DFT results

crystal, case, functional, remark, net Bader charge on the molecule [e], molecular bond distance d_mol [Å], greatest distance moved by any atom of the glass [Å], distortion energy of the glass matrix [eV]
"a-C:H (36 at.% H, C96H54)", "one Cl2 molecule, at one cell's lowest site, centred 1.66 Å from the nearest atom of the undisturbed glass, closest contact Cl to H 1.93 Å, at rest", r2SCAN+rVV10, "the glass is a bond-switching model; for the intact gas, which may also react with the glass", -0.10, 1.978, 0.99, 1.56